Simulation summary

We ran LAK on r²SCAN geometries on the 24 In atoms in a-InGaZnO4 model prepared by cooling at 3 K/ps (non-defective cell, melt-quench realization 5) (remark: such values missed their lab check, which had only other elements; a learned potential made the glass) and found that its mean size of the quadrupole coupling C_Q of ¹¹⁵In (over all) is 207 MHz, its mean size of the quadrupole coupling C_Q of ¹¹⁵In (over the 14 bonded to 5 O) is 220 MHz and its mean size of the quadrupole coupling C_Q of ¹¹⁵In (over the 9 bonded to 6 O) is 180 MHz.